DFT results

Within PBEsol, rhombohedral perovskite potassium metaniobate is found to have an electron effective mass of 0.67 m_0.
Within PBEsol, a sheet of SnGeSe2 (+4.8% in-plane biaxial strain) is found to have an electron effective mass of 0.28 m_0.